DFT results

According to r2SCAN+D3(BJ)-ATM, In₆PAs₅ (space group P3m1, #156) (-2.4% biaxial strain in the (0001) plane) has a strain energy of 13.44 meV atom⁻¹ and an average in-plane normal stress (+ tensile, − compressive) of -3.333 GPa.